Simulation summary

Formula & System & Method & Remark & Result \\
\hline
OH⁻-induced Si–Si cleavage of Si(OH)3-SiF3 in water (cluster model for Si) & extra explicit waters: 3, etchant: 1 M, mechanism: associative, path: alternative to the lowest found & r²SCAN-D4/SMD//B3LYP-D4 & this method missed its lab check & ΔG‡(25 °C, largest rise from reactants or any earlier minimum) 61.7 kJ mol⁻¹ \\
aqueous Sn(OH)F2-OSn(OH)3 + HF2⁻ reaction (Sn–O cleavage, SnO2 cluster model) & explicit solvation by 3 further H2O, 1 mol dm⁻³ etchant, mechanism in which the metal first coordinates the new ligand & r²SCAN-D4/SMD//B3LYP-D4 & this method missed its lab check; the metal has fewer neighbors than in many solids, so may react far more easily than its film; the metal may hold too few waters; ωB97M-V's barriers on metals are below measured ones; forms with a further bridge, which can be much lower, were left out & ΔG‡(25 °C, largest rise from reactants or any earlier minimum) 78.6 kJ mol⁻¹; decadic logarithm of the Eyring–Polanyi rate per bond in s⁻¹ at 25 °C with etchant at 1 mol dm⁻³ -1.0 \\